Simulation summary

transition-state theory on HSE06-D3(BJ)//r²SCAN+rVV10 with a ωB97M-V cluster correction predicts that the reaction O-AlMe2* + glycol → O-AlMe(OCH2CH2OH)* + CH4 (co-reactant's ligand exchange; following O-H* + AlMe3 → O-AlMe2* + CH4; the grafted Al is bonded to one O and one OH of the surface) on SiO₂(101) (α-cristobalite, 4.9 single silanols/nm²) (in-plane supercell area of 1.63 nm²) (remark: r2SCAN+rVV10 missed its lab check on barriers) has a log10(k/s⁻¹) from the adsorbed state at 100 °C of 0.8, a log10(k/s⁻¹) from the adsorbed state at 200 °C of 3.1, a log10(k/s⁻¹) from the adsorbed state at 300 °C of 4.6 and a log10(k/s⁻¹) from the adsorbed state at 400 °C of 5.6.
transition-state theory on RPBE//r²SCAN+rVV10 gives the reaction PH2* → PH* + H* (decomposition of an adsorbed fragment; the group's H moves to a surface Al atom that is two bonds from its site, and its P atom bonds to a surface As atom that is three or more bonds from its site) at two bonded surface atoms (Al-PH2 and As-H) on otherwise adsorbate-free AlAs(110) (in-plane supercell area of 1.36 nm²) (remark: r2SCAN+rVV10 missed its lab check on barriers; a lower path may exist) a log₁₀(k/s⁻¹) for barrier crossing at 400 °C of -0.2, a log₁₀(k/s⁻¹) for barrier crossing at 550 °C of 2.0 and a log₁₀(k/s⁻¹) for barrier crossing at 700 °C of 3.6.
transition-state theory on HSE06-D3(BJ)//r²SCAN+rVV10 predicts that the reaction N-H* + MnCp2 → N-Mn(C5H5)* + CpH (first ligand exchange) on β-Si₃N₄(0001), surface coverage 6.0 NH₂ nm⁻² and 6.0 NH nm⁻² (A = 1.50 nm² per surface cell) (remark: r2SCAN+rVV10 missed its lab check on barriers) has a log10(k/s⁻¹) from the adsorbed state at 100 °C of -3.6, a log10(k/s⁻¹) from the adsorbed state at 200 °C of -0.1, a log10(k/s⁻¹) from the adsorbed state at 300 °C of 2.1 and a log10(k/s⁻¹) from the adsorbed state at 400 °C of 3.7.
transition-state theory on r²SCAN+rVV10 gives the reaction O-H* + O-SnI3* → (O)2SnI2* + HI (later ligand exchange; following O-H* + SnI4 → O-SnI3* + HI; the grafted Sn is bonded to one O and one OH of the surface) on hydroxylated rutile SnO2(110), with 4.7 terminal OH and 4.7 bridging OH per nm² (1.29 nm² cell) (remark: this method missed its lab check on barriers; a lower path may exist; sensitive to the slab's thickness; the products lie above the transition state; the saddle may be that of another motion) a log10 of the rate constant in s⁻¹ at 100 °C of -1.2, a log10 of the rate constant in s⁻¹ at 200 °C of 1.9, a log10 of the rate constant in s⁻¹ at 300 °C of 3.8 and a log10 of the rate constant in s⁻¹ at 400 °C of 5.2.
transition-state theory on r²SCAN+rVV10 predicts that the reaction Mg(C5H5)2(g) → MgC5H5* + C5H5* (dissociative adsorption; MgC5H5 goes to the In atom and C5H5 to the P atom) at two top atoms that face each other across a trough (bare In and bare P) on bare InP(110) surface (A = 1.47 nm² per surface cell) (remark: this method missed its lab check on barriers; a lower path may exist) has a log k (base 10, s⁻¹) relative to an intermediate as the starting state, T = 400 °C of 2.3, a log k (base 10, s⁻¹) relative to an intermediate as the starting state, T = 550 °C of 4.0 and a log k (base 10, s⁻¹) relative to an intermediate as the starting state, T = 700 °C of 5.2.
transition-state theory on RPBE//r²SCAN+rVV10 gives the reaction PH2C(CH3)3(g) → PHC(CH3)3* + H* (dissociative adsorption; PHC(CH3)3 goes to the Ga atom and H to the As atom) at the two atoms of one dimer (bare Ga and bare As) on adsorbate-free GaAs(001) with the c(4×4)α structure (dimer located midway along its block, lateral cell area 1.28 nm²) (remark: r2SCAN+rVV10 missed its lab check on barriers) a log10(k/s⁻¹) from the adsorbed state at 400 °C of 3.9, a log10(k/s⁻¹) from the adsorbed state at 550 °C of 5.6 and a log10(k/s⁻¹) from the adsorbed state at 700 °C of 6.8.
transition-state theory on HSE06-D3(BJ)//r²SCAN+rVV10 gives the reaction Si-H* + AlMe3 → Si-AlMe2* + CH4 (ligand exchange on a hydrogen-ended surface) on 4H-SiC(0001), with one H on each top Si atom (0.98 nm² cell) (remark: not checked against measurements; on the hexagonally stacked one of this polytype's two terraces) a log10(k/s⁻¹) from the adsorbed state at 300 °C of -2.5 and a log10(k/s⁻¹) from the adsorbed state at 400 °C of -0.4.
transition-state theory on rev-vdW-DF2//r²SCAN+rVV10 predicts that the etch step (*Si)SiCl3 → *SiCl + SiCl2(g) (SiCl2 leaving; once the site has reacted with 2 Cl2) on Si₀.₅Ge₀.₅(100)-(2×1):Cl (one Cl per dimer atom) (at the Si whose 2.06 Å and 2.46 Å bonds rupture, initially bound to Cl at 2.05, 2.05 and 2.06 Å and to Si at 2.46 Å, lateral cell area 1.22 nm²) (remark: r2SCAN+rVV10 missed its lab check on barriers; includes the strain of a crowded layer; one random arrangement of the alloy; the products lie above the transition state) has a log10(k/s⁻¹) for barrier crossing at 25 °C of 3.0, a log10(k/s⁻¹) for barrier crossing at 250 °C of 7.3 and a log10(k/s⁻¹) for barrier crossing at 600 °C of 9.7.
transition-state theory on HSE06-D3(BJ)//r²SCAN+rVV10 predicts that the reaction C2H5* + H* → C2H6(g) (recombinative desorption) at two neighbouring top atoms (N-C2H5 and N-H) on GaN(0001̄) surface with spectator H adatoms away from the reaction site (75% H coverage of the top-layer atoms, lateral cell area 1.05 nm²) (remark: r2SCAN+rVV10 missed its lab check on barriers; a spin crossing wasn't calculated; its electronic state is in doubt) has a log10 of the rate constant in s⁻¹ at 700 °C of -4.7, a log10 of the rate constant in s⁻¹ at 900 °C of -1.2 and a log10 of the rate constant in s⁻¹ at 1100 °C of 1.3.
transition-state theory on ωB97M-V//r²SCAN+rVV10 gives the ligand transfer F* + AlH(CH3)2 → H* + AlF(CH3)2, which hands H to a top Hf atom (originally bonded to 6 F) on (100) HfF₄ (surface area of 1.52 nm² per cell) (remark: r2SCAN+rVV10 missed its lab check on barriers; a higher saddle may lie on the way; a lower path may exist; the products lie above the transition state) a log10(k/s⁻¹) from the adsorbed state at 150 °C of 7.2, a log10(k/s⁻¹) from the adsorbed state at 250 °C of 8.2 and a log10(k/s⁻¹) from the adsorbed state at 350 °C of 8.9.
transition-state theory on RPBE//r²SCAN+rVV10 gives the reaction O-H* + O-Mg(C5H5)* → (O)2Mg* + CpH (later ligand exchange; following O-H* + MgCp2 → O-Mg(C5H5)* + CpH; the grafted Mg is bonded to two O and one OH of the surface) on hydroxylated monoclinic HfO₂(1̄11), with 2.3 terminal OH and 2.3 bridging OH per nm² (in-plane supercell area of 1.31 nm²) (remark: r2SCAN+rVV10 missed its lab check on barriers; the products lie above the transition state) a log₁₀(k/s⁻¹) for barrier crossing at 100 °C of 0.4, a log₁₀(k/s⁻¹) for barrier crossing at 200 °C of 2.9, a log₁₀(k/s⁻¹) for barrier crossing at 300 °C of 4.5 and a log₁₀(k/s⁻¹) for barrier crossing at 400 °C of 5.6.
transition-state theory on rev-vdW-DF2//r²SCAN+rVV10 predicts that the etch step (*NH)(*O)SiF2 + HF(g) → (*O)SiF3···*NH2 (HF adding across the Si-N back bond; once the site has reacted with 1 HF) on a-Si₂N₂O with coverages of 1.7 nm⁻² for NH₂, 3.4 nm⁻² for OH and 3.4 nm⁻² for NH (1.18 nm² cell, at the silicon atom that initially has bonds of 1.58 and 1.60 Å to fluorine, 1.62 Å to oxygen and 1.68 Å to nitrogen) (remark: r2SCAN+rVV10 missed its lab check on barriers; a higher saddle may lie on the way; its edge-sharing tetrahedra may be unusually reactive; one patch of a glass that a learned potential made; one site of one small amorphous model; the surface is metastable, as it has a lower form) has a log10(k/s⁻¹) for barrier crossing from the adsorbed state at 25 °C of -10.1, a log10(k/s⁻¹) for barrier crossing from the adsorbed state at 250 °C of -0.5 and a log10(k/s⁻¹) for barrier crossing from the adsorbed state at 600 °C of 4.6.
transition-state theory on ωB97M-V//r²SCAN+rVV10 predicts that the reaction O-Sn(iPr)(NMe2)2* + H2O → O-Sn(iPr)(NMe2)(OH)* + HNMe2 (co-reactant's ligand exchange; following O-H* + Sn(iPr)(NMe2)3 → O-Sn(iPr)(NMe2)2* + HNMe2; the grafted Sn is bonded to one O and one OH of the surface) on wurtzite ZnO(0001) with a bridging hydroxyl coverage of 5.6 OH/nm² (A = 1.08 nm² per surface cell) (remark: r2SCAN+rVV10 missed its lab check on barriers; a higher saddle may lie on the way; a lower path may exist; the barrier may be largely the molecule's release from another site; the polar slab has an unscreened field) has a log10(k/s⁻¹) from the adsorbed state at 400 °C of 5.7.